Ag5Cu3 (space group I4mm), -3% uniaxial strain along [100], other dimensions held
functional: MS0
calculated band gap: 0.00 eV

Al₄Pt₂W₂Nb (space group C222, No. 21), at 4 GPa
functional: HSE03
calculated band gap: 0.00 eV

Si₅CSn₄ (space group R3m, No. 160)
functional: r2SCAN meta-GGA
calculated band gap: 0.00 eV

Ga₂PtLa (space group Cmmm, No. 65), -4.5% biaxial strain in the (010) plane, other dimensions held
functional: r2SCAN meta-GGA
calculated band gap: 0.00 eV